With r²SCAN+U, we obtain for Ti₈O₁₃ (R-3, rhombohedral) a separation of the two highest valence bands in the VBM spin channel of 0.05 eV. Calculations on Ni3Cu (R-3m) with DFT (r2SCAN) yield an ε_2 at 0.5 eV excluding the intraband (Drude) term of 73, an ε_2 at 0.75 eV excluding the intraband (Drude) term of 45, an ε_2 at 1 eV excluding the intraband (Drude) term of 33, an ε_2 at 1.25 eV excluding the intraband (Drude) term of 29, an ε_2 at 1.5 eV excluding the intraband (Drude) term of 24 and an ε_2 at 2 eV excluding the intraband (Drude) term of 15. Calculations on Ti₁₇O₂₄N₆ (C2, monoclinic) with r²SCAN+U yield a bulk modulus B of 179 GPa. With r²SCAN+rVV10, we obtain for K₂PaUS₆ (P4/mmm, tetragonal) a heat of formation of -1.68 eV atom⁻¹.